DFT results

clean Ge(001)-(2×1) apart from the reaction site, reaction F* + H* → HF(g) (recombinative desorption) at the two atoms of one dimer (Ge-F and Ge-H), cell cross-section 2.56 nm² parallel to the surface
functional: transition-state theory on HSE06-D3(BJ)//r²SCAN+rVV10
remark: r2SCAN+rVV10 missed its lab check on barriers
log10 of the rate constant in s⁻¹ at 300 °C: -1.6
log10 of the rate constant in s⁻¹ at 400 °C: 0.6
log10 of the rate constant in s⁻¹ at 500 °C: 2.2

RuAl(110) with 4.0 F per nm² on its terrace, etch step *RuF + *F → RuF2(g) (the Ru is an adatom, and takes F from the terrace), simulation cell with a 1.00 nm² cross-section parallel to the surface
functional: transition-state theory on rev-vdW-DF2//r²SCAN+rVV10
remark: not checked against measurements; its electronic state is in doubt; r2SCAN+rVV10's magnetism here may be an artefact; the products lie above the transition state
log10 of the rate constant for crossing the barrier (in s⁻¹) at 25 °C: -6.4
log10 of the rate constant for crossing the barrier (in s⁻¹) at 250 °C: 2.0
log10 of the rate constant for crossing the barrier (in s⁻¹) at 600 °C: 6.5